Ba$_{11}$Bi$_{10}$ in I4/mmm, tetragonal
functional: r2SCAN+rVV10
average Bader volume per Ba atom: 31.4 Å³
average Bader volume per Bi atom: 51.8 Å³

Sr$_3$YFeO$_6$ in R$\bar{3}$c, rhombohedral
functional: r2SCAN+U
volume per atom: 14 Å³/atom

Li$_2$CrF$_6$ in P2$_1$/c, monoclinic
functional: r2SCAN+U
site-averaged Cr spin moment (incl. induced contributions): 2 μB

Ba$_2$NpTiO$_6$ in Fm$\bar{3}$m, cubic
functional: r²SCAN
theoretical smallest direct band-gap energy E$_g$,dir: 1.29 eV
theoretical electronic band gap E$_g$ with SOC included: 1.12 eV

CuMnS$_2$ in P$\bar{4}$m2, tetragonal
functional: r²SCAN
σ$_{abs}$/V for a small spherical nanoparticle in water at λ = 400–700 nm: 7.2 μm²/μm³
σ$_{abs}$/V for a small spherical nanoparticle in water at λ = 700–1350 nm: 30 μm²/μm³

CuRhSiS$_4$ in Imma, orthorhombic
functional: r²SCAN
single-crystal elastic constant C44: 79.8 GPa
single-crystal elastic constant C55: 80.2 GPa
single-crystal elastic constant C66: 50.2 GPa

MoRu in C2/m, monoclinic
functional: r²SCAN
ω$_p$: 5.67 eV
rms electron group velocity at E$_F$: 5.65 ×10⁵ m/s
product of resistivity and mean free path: 9.21 ×10⁻¹⁶ Ω m²
ω$_p$,min: 4.95 eV
Drude plasma energy (maximum over directions): 6.35 eV
ρλ along the most favorable axis: 7.26 ×10⁻¹⁶ Ω m²

MgAu$_3$In in Cm, monoclinic
functional: r²SCAN
theoretical electronic band gap E$_g$ with SOC included: 0.00 eV

LaCoB in P4/nmm, tetragonal
functional: r2SCAN+rVV10
reflectance at 450 nm: 42 %
reflectance at 550 nm: 51 %
reflectance at 633 nm: 47 %
reflectance at 650 nm: 47 %

CsLiHgF$_4$ in P2$_1$/m, monoclinic
functional: r²SCAN
electron effective mass m$_e$* at 3° from a: 0.62 m_0
b-axis electron effective mass: 0.63 m_0
electron effective mass at 3° from the normal to the ab plane: 0.92 m_0

BaSrBiInO$_6$ in P4$_2$/nnm, tetragonal
functional: r²SCAN
average Ba Bader charge: 1.59 e
average Sr Bader charge: 1.65 e
average Bi Bader charge: 2.59 e
average In Bader charge: 1.99 e
average O Bader charge: -1.30 e

ilmenite AgSbO3 in R-3
functional: r²SCAN
CBM effective mass: 0.26 m_0